First-principles data

compound; case; method; remark; reactive adsorption energy relative to the gas-phase molecule (negative = exothermic) [eV]
BCl3 on a GaN(10-10) slab terminated by one OH per top Ga atom and one H per top N atom; coverage 1.01 per nm², reacted: split into BOHCl2 (with OH from the surface, unbound) and Cl (on Ga), 1 B-Cl bond opened; r2SCAN+rVV10; "not checked against measurements; other products may be lower"; -1.93